First-principles data

monoclinic GaAsO4·H2O [C2/c, #15] by DFT (r2SCAN) -> Ga-site V_zz 12.6 ×10²¹ V/m², EFG asymmetry (Ga) 0.25, magnitude of e²qQ/h at the Ga site 52.2 MHz, max. NQR freq. (Ga) 26.4 MHz, H-site V_zz 2.41 ×10²¹ V/m², EFG asymmetry (H) 0.08
tetragonal YbSb2O4Cl [P4/mmm, #123] by DFT (r2SCAN) -> energy above hull (E_hull) 0.0 meV atom⁻¹, E_coh 4.55 eV atom⁻¹, mass per unit volume 6.96 g/cc, formation energy E_f calculated with spin–orbit coupling (SOC) -2.080 eV atom⁻¹
tetragonal TaPd2Pt5 [I4/mmm, #139] by DFT (r2SCAN) -> electron occupation of the 5d subshell per tantalum atom 3.7, band center ε_5d − E_F of occupied Ta states -4.22 eV, electron occupation of the 4d subshell per palladium atom 9.3, band center ε_4d − E_F of occupied Pd states -2.56 eV, electron occupation of the 5d subshell per platinum atom 8.9, band center ε_5d − E_F of occupied Pt states -3.70 eV
tetragonal Sc5Bi4 [I4/m, #87] by r²SCAN+rVV10 -> relative change in magnetic moment per unit volumetric strain, (dM/M)/(dV/V) 0.59, bulk modulus 42.2 GPa